Computed values

HSE06 on r2SCAN geometries gives an O atom (bonded to 1 In, 1 Ga and 1 Zn; 2.68 Å from the defect) at an O vacancy holding two H (charge 0; as two H on metals; the missing O was bonded to 2 Ga and 1 Zn; nearest metals Zn at 1.8 Å, Ga at 2.0 Å, Ga at 2.2 Å, In at 3.6 Å and Zn at 3.7 Å) in amorphous InGaZnO4 (cooled at 270 K/ps) (remark: such values missed their lab check; a learned potential made the glass; includes a lasting rearrangement of the glass) a ¹⁷O NMR quadrupolar coupling parameter C_Q of 5.09 MHz. DFT-r2SCAN predicts that an O atom (bonded to 1 In, 1 Ga and 1 Zn; 3.93 Å from the defect) at interstitial H (charge +1; as a hydroxyl; nearest metals Zn at 2.5 Å, Ga at 2.5 Å, In at 2.6 Å, Ga at 2.7 Å and In at 2.8 Å) in amorphous phase of In-Ga-Zn-O with 2:1:1 cation stoichiometry (remark: such values missed their lab check; a learned potential made the glass) has a ¹⁷O NMR quadrupolar coupling parameter C_Q of 3.61 MHz and a η (EFG) of 0.32. LAK on r2SCAN geometries gives an O atom (bonded to 1 In and 2 Ga; 2.92 Å from the defect) at an O vacancy (charge 0; the missing O was bonded to 3 Ga; nearest metals Ga at 1.5 Å, Ga at 1.6 Å, Ga at 2.3 Å, In at 3.1 Å and Ga at 3.4 Å) in amorphous In-Ga oxide (In:Ga = 1:5) (remark: such values missed their lab check; a learned potential made the glass; the sign means little, as η is near 1) a ¹⁷O NMR quadrupolar coupling parameter C_Q of 5.03 MHz. LAK on r2SCAN geometries gives an O atom (bonded to 1 In and 2 Ga; 3.18 Å from the defect) at an O vacancy (charge +2; the missing O was bonded to 2 In, 1 Ga and 1 Zn; nearest metals Ga at 1.7 Å, Zn at 2.1 Å, In at 2.4 Å, In at 2.5 Å and In at 3.5 Å) in amorphous phase of In-Ga-Zn-O with 2:3:1 cation stoichiometry (remark: such values missed their lab check; a learned potential made the glass; includes a lasting rearrangement of the glass) a ¹⁷O NMR quadrupolar coupling parameter C_Q of 3.88 MHz. LAK on r2SCAN geometries predicts that an O atom (bonded to 2 In and 1 Zn; 3.30 Å from the defect) at interstitial H (charge -1; as H on metal; nearest metals Zn at 1.7 Å, In at 1.9 Å, Zn at 2.5 Å, Zn at 3.2 Å and In at 3.3 Å) in amorphous In-Zn oxide (In:Zn = 1:1) (remark: such values missed their lab check; a learned potential made the glass; usually not the lowest form at this charge) has a ¹⁷O NMR quadrupolar coupling parameter C_Q of 5.10 MHz.